Computed values

Q: What does r²SCAN give for Ti3Pt3Al2 in P6_3/mcm, hexagonal?
A: The ratio of absorption cross-section to particle volume for a small sphere suspended in water at wavelengths of 400 to 700 nm is 14 μm²/μm³ and the ratio of absorption cross-section to particle volume for a small sphere suspended in water at wavelengths of 700 to 1350 nm is 3.8 μm²/μm³.